| Compound | Space group | Case | Theory | Remark | Volume [Å³/atom] |
|---|---|---|---|---|---|
| Sr-Mg-Al compound SrMgAl$_{4}$ | P6/mmm | +2% uniaxial strain along [11-20] | PBEsol | doubtful: the k-mesh, or the interpolation on it, may be too coarse | 22.1 |
| ordered ZrTe$_{0.75}$Se$_{1.25}$ | Cm | - | r²SCAN+D3(BJ) | - | 27.8 |
| PbV$_{2}$O$_{6}$ (lead(II) metavanadate) | C222 | - | N12 | - | 14.9 |
| BaScSiF | P4/nmm | -0.75% biaxial strain in the (100) plane | HISS | - | 24.8 |
| FeWB$_{4}$ (iron tungsten boride) | Immm | - | PET-OMat-S (machine-learned potential) | - | 8.3 |
| ordered ScAs$_{0.75}$Sb$_{0.25}$ | Cmmm | - | PET-OMAD-S (machine-learned potential) | - | 21.0 |
| antiperovskite Li$_{3}$SeH | - | - | PET-OMAD-S (machine-learned potential) | - | 11.9 |
| ordered Mg$_{0.5}$Hg$_{0.5}$O | R$\bar{3}$m | - | PET-OMAD-S+D3(BJ) (machine-learned potential) | - | 12.9 |